DFT results

[r2SCAN+rVV10] RbNaLu2Se4 in R-3m: energy to give off solid Se = 3.86 eV per Se atom, mass that the first step gives off as Se = 20.4 %
[a study of an altermagnet's splitting in HSE06 (with r2SCAN's k-mesh correction)] thallium iron sulfide TlFeS2 in Ima2, orthorhombic: mean altermagnetic splitting in HSE06 = 0.081 eV
[r2SCAN+rVV10] Ba3PN in Pm-3m, cubic: computed band gap = 0.15 eV
[DFT-r2SCAN] ThSO7Te in P2_1/c, monoclinic: density = 5.72 g/cm³, energy above competing phases = -29 meV/atom, cohesive energy = 5.33 eV/atom
[DFT-r2SCAN] lithium manganese oxide Li2Mn3O5 in C2/m, monoclinic: largest atomic moment = 3.64 μB, magnetisation = 0.00 T, size of the spin polarisation at Fermi level = 0.0 %, lead of parallel spins over the best other order = -32 meV per magnetic atom
[DFT-PBE] lanthanum cobalt boride LaCo2B2 in I4/mmm, tetragonal: shear modulus = 83 GPa, Young's modulus = 206 GPa
[r2SCAN+U fit to orders, mean field] BiMnO3 in R-3, transition: Curie: mean-field Curie temperature by the fit to orders = 589 K
[DFT-r2SCAN] SrRe2Si2 in I4/mmm: energy of formation = -0.26 eV/atom